Q: What does rev-vdW-DF2 give for the band of the antisymmetric C-H stretch of CH3 bonded to Si (6 modes per cell) at the reacting site before the step O-SiMe3* + Sn(NMe2)4 → O-Sn(NMe2)3* + SiMe3(NMe2) (earlier: SiMe3(NMe2) binds at O-H and loses NMe2 as HNMe2) on α-cristobalite SiO2(101) surface with 4.9 single silanol groups per nm² (1.6 nm² cell)?
A: The average length of the stretching bonds is 1.103 Å.